At the PBE0 level, W4S5Se3 [P3m1] (-1% biaxial strain in the (0001) plane) shows a calculated bandgap energy of 1.67 eV. According to DFT (PBEsol), TiSi5C6 [P3m1] has a calculated minimum vertical band gap of 1.374 eV. At the optB88-vdW level, NaNbO2 [R-3m] (remark: doubtful: it includes the strain energy of another functional's geometry) shows a formation energy from the elements of -2.34 eV/atom. At the DFT (PBEsol) level, MgGeN2 [R-3m] (at the lattice parameters of MgSnN2) (remark: without LO-TO splitting) shows a top zone-centre optical mode of 536 cm⁻¹.